Computed values

rev-vdW-DF2//r2SCAN+rVV10 predicts that BF3 on Si(111) terminated by one Cl atom per surface Si atom (coverage 0.87 per nm², intact) (remark: not checked against measurements) has an Ead (negative values indicate attraction to the surface) of -0.14 eV. r2SCAN+rVV10//rev-vdW-DF2 gives the CH4 adsorbate on the Al/Ru-terminated RuAl(110) facet (remark: the same calculation in rev-vdW-DF2 missed its lab check; the slab's lower magnetic state isn't used) an adsorption energy, with more negative values meaning stronger binding of -0.25 eV.